{"formula": "Li3Rh5Ir4", "sg": "Imm2", "xc": "PBE", "density [g/cm³]": 13.20, "energy above competing phases [meV/atom]": -17, "cohesive energy [eV/atom]": 5.40, "states at Fermi level [per eV per atom]": 0.78}
{"formula": "BaK2PtSe5", "sg": "P21/m, monoclinic", "xc": "r2SCAN+rVV10", "density [g/cm³]": 5.25, "energy above competing phases [meV/atom]": 57, "cohesive energy [eV/atom]": 3.76}
{"formula": "Mn4Se3S", "sg": "R3m", "xc": "PBE", "density [g/cm³]": 4.17, "energy above competing phases [meV/atom]": -29, "cohesive energy [eV/atom]": 3.83}
{"formula": "F7HfY", "sg": "P21, monoclinic", "xc": "r²SCAN", "density [g/cm³]": 4.81, "energy above competing phases [meV/atom]": 13, "cohesive energy [eV/atom]": 6.09}
{"formula": "Lu2Po2S", "sg": "R-3m, rhombohedral", "xc": "HSE06+D3", "density [g/cm³]": 9.46, "energy above competing phases [meV/atom]": 123}
{"formula": "Co2N", "sg": "Pnnm, orthorhombic", "xc": "PBEsol", "density [g/cm³]": 8.29, "states at Fermi level [per eV per atom]": 0.97, "experimental value": "density = 7.66 g/cm³ (X-ray density)"}
{"formula": "LiMnP", "sg": "P4/nmm, tetragonal", "xc": "r2SCAN+rVV10", "density [g/cm³]": 3.18, "energy above competing phases [meV/atom]": -78, "cohesive energy [eV/atom]": 3.63, "experimental value": "density = 3.05 g/cm³ (LiMnP type, measured density)"}
{"formula": "Ba7GeHgMn", "sg": "P4/nmm, tetragonal", "xc": "r²SCAN", "density [g/cm³]": 4.31, "cohesive energy [eV/atom]": 2.46, "states at Fermi level [per eV per atom]": 0.77}
{"formula": "Te3Tl2", "sg": "C2/c, monoclinic", "xc": "r2SCAN+rVV10", "density [g/cm³]": 7.88, "energy above competing phases [meV/atom]": -3, "cohesive energy [eV/atom]": 2.67, "experimental value": "Te3Tl2 (monoclinic, Cc): density = 7.988 g/cm³ (X-ray density, X-ray diffraction)"}
{"formula": "GeH2MgO4", "sg": "P21/c, monoclinic", "xc": "r2SCAN+rVV10", "density [g/cm³]": 4.41, "energy above competing phases [meV/atom]": 13, "cohesive energy [eV/atom]": 4.64}
{"formula": "Fe3Sn2Sb", "sg": "P6/mmm", "xc": "PBE", "density [g/cm³]": 7.99, "cohesive energy [eV/atom]": 3.92, "states at Fermi level [per eV per atom]": 0.69}
{"formula": "Si6TiV2", "sg": "C222, orthorhombic", "xc": "r²SCAN", "density [g/cm³]": 4.53, "energy above competing phases [meV/atom]": 13, "cohesive energy [eV/atom]": 5.15, "states at Fermi level [per eV per atom]": 0.32}